Task: estimate the LAK on r²SCAN geometries result for an O atom (bonded to 2 In and 2 Zn; 2.75 Å from the defect) at interstitial H (charge +1; as a hydroxyl; nearest metals Zn at 2.3 Å, In at 2.5 Å, In at 2.6 Å, Ga at 2.8 Å and Zn at 3.0 Å) in amorphous InGaZnO4 (remark: such values missed their lab check; a learned potential made the glass; the sign means little, as η is near 1).
Answer: C_Q(¹⁷O) -1.87 MHz